Simulation summary

formula  symmetry  system  theory  f-projected spin magnetization within the atom's PAW sphere [electrons]
HZO  Pc, no. 7  (V$_{O}$–V$_{O}$) defect complex, polar orthorhombic phase, Hf and Zr in alternate (001) planes, charge +1, spin 1/2, on the O site with 1 Hf and 2 Zr at a mean 2.11 Å and the O site with 2 Hf and 2 Zr at a mean 2.19 Å, about C1 symmetry, nucleus: Zr with 5 O at 2.03 to 2.29 Å, 3.93 Å from the atom with the most spin  HSE  0.001